ScTi2N (Cmmm), interstitial C by r2SCAN → binding energy of one added C atom 0.81 eV, volume that one added C atom takes up 6.1 Å³, change of the cell's net moment with one C atom added 0.00 μB
zircon-type ScPO$_{4}$, Na at an interstitial site by r²SCAN, against HSE06's band edges → defect's donor level, below the conduction-band bottom 0.96 eV, defect's deepest level, from the nearer band edge 0.96 eV